* monoclinic ZrO$_{2}$ [P2$_{1}$/c], H at an interstitial site complexed with H at an interstitial site, charge +1, spin 1/2, about C1 symmetry, nucleus: Zr with 7 O at 2.04 to 2.32 Å, 4.0 Å from the atom with the most spin: PBEsol on HSE06 geometries (remark: not checked against measurements; this charge is never the stable one) ⁹¹Zr quadrupole coupling constant C$_{Q}$ -28.0 MHz
* HfZrO$_{4}$ [Pc], Hf-site Cu, polar orthorhombic phase, Hf and Zr in alternate (001) planes, charge 0, spin 3/2, about C1 symmetry, nucleus: Zr with 7 O at 2.03 to 2.29 Å, 3.62 Å from the atom with the most spin: HSE06 (remark: not checked against measurements; a lower, rearranged state exists; the sign means little, as η is near 1) ⁹¹Zr quadrupole coupling constant C$_{Q}$ -20.5 MHz, EFG asymmetry (V$_{xx}$ − V$_{yy}$)/V$_{zz}$ 0.99